trirutile MgBi2O6 | N12 | lowest optical phonon at the zone centre (negative if imaginary) 55.57 cm⁻¹
ScGaAl2N4 (scandium gallium aluminum nitride) (Pmm2), under biaxial strain of +2% in the (001) plane, other dimensions fixed | PBEsol | static dielectric constant 10.9
Cd2Mn2SeTe3 (P3m1) | HSE03 (remark: not the ground state) | magnetic moment 1.25 μB per atom
Hf-Ti-Zr-Ag compound Hf2TiZr6Ag3 (Cmmm), +1.5% biaxial strain parallel to (001) | WC | density of states within about 0.4 eV of the Fermi level 0.896 states/eV per atom
SnSi2 (I-4m2) | GFN1-xTB (tight binding) | volume 25.1 Å³ per atom
Ba3CaSe4 (Cmmm) | PBEsol0+SOC | volume 32.8 Å³ per atom
Nb-Pt compound Nb2Pt (I4/mcm) | HSE06 | bulk modulus 233 GPa
Ga2AlP3 (I-4m2) | LDA | calculated band gap 1.47 eV
Ca2MgNBi (P4/mmm) | r2SCAN | formation energy -1.02 eV per atom
Mo2TiS3Se3 (P3m1) | rVV10 | formation energy -0.77 eV per atom
Zn3CdO2S2 (C2) | PBEsol (remark: doubtful) | static dielectric constant 11.2
Al4Sb3P (P-43m) | PET-OMat-S (machine-learned potential) | highest zone-centre vibration of the computed cell 349.8 cm⁻¹
In5As4Sb (I-4m2) | optB86b-vdW (remark: doubtful: it includes the strain energy of another functional's geometry) | formation energy -0.14 eV per atom
Au2B (Pnnm) | BLYP | volume 16.9 Å³ per atom
KCuH2 (potassium copper hydride) (I-42d) | PBEsol | lowest optical phonon at the zone centre (negative if imaginary) 78.78 cm⁻¹ | mean electronic relative permittivity 5.502 | long-wavelength refractive index (mean over directions) 2.346 | birefringence (extraordinary less ordinary index) 0.013
Co-Pd-Ni compound CoPdNi4 (P3m1), +1.2% uniaxial deformation along [11-20] | PBEsol+DMFT | largest lasting moment of a d shell in the paramagnet 1.292 μB | largest instantaneous moment of a d shell 1.787 μB | mass enhancement of the quasiparticles 2.690